Relaxed structures from a DFT study of the gas-phase ligand exchange B(CH2CH3)2(CH3) + Zn(C2H5)2 → B(CH2CH3)3 + Zn(C2H5)(CH3)

They can include metastable forms and fragments. Learned potentials proposed many of the starting structures.

A free molecule (1 B, 5 C and 13 H atoms, singlet), relaxed in ωB97X-D3(BJ):
19
pbc="F F F"
C 1.663 0.598 1.672
H 2.489 0.881 0.999
H 1.219 1.535 2.048
H 2.106 0.075 2.535
C 0.623 -0.261 0.95
H -0.173 -0.576 1.653
H 1.071 -1.224 0.635
B -0.09 0.345 -0.322
C 0.283 1.784 -0.846
H 0.19 2.533 -0.039
H -0.305 2.127 -1.711
H 1.352 1.804 -1.129
C -1.186 -0.489 -1.095
H -2.105 0.131 -1.083
H -0.9 -0.492 -2.165
C -1.499 -1.91 -0.622
H -0.608 -2.557 -0.673
H -2.285 -2.385 -1.231
H -1.845 -1.92 0.425

An intermediate (1 B, 9 C, 23 H and 1 Zn atoms, singlet), relaxed in ωB97X-D3(BJ):
34
pbc="F F F"
C -2.937 1.125 -0.933
H -4.036 1.198 -0.89
H -2.541 2.136 -0.74
H -2.673 0.866 -1.972
C -2.396 0.098 0.066
H -2.762 0.358 1.075
H -2.857 -0.882 -0.151
B -0.781 -0.081 0.126
C -0.584 -1.354 1.291
H -1.151 -2.204 0.887
H 0.342 -1.83 1.695
H -1.094 -0.991 2.195
C -0.195 -0.488 -1.412
H -0.517 0.361 -2.037
H 0.905 -0.487 -1.626
C -0.744 -1.803 -1.971
H -0.461 -1.961 -3.025
H -0.375 -2.672 -1.401
H -1.842 -1.826 -1.916
Zn 1.283 -0.51 0.399
C -0.066 1.381 0.61
H 1.037 1.545 0.489
H -0.451 2.099 -0.133
C -0.423 1.832 2.028
H -1.512 1.804 2.188
H 0.03 1.176 2.79
H -0.084 2.859 2.24
C 3.217 -0.765 0.534
H 3.456 -1.818 0.302
H 3.523 -0.615 1.584
C 4.014 0.172 -0.387
H 5.103 0.018 -0.299
H 3.753 0.022 -1.448
H 3.82 1.233 -0.158
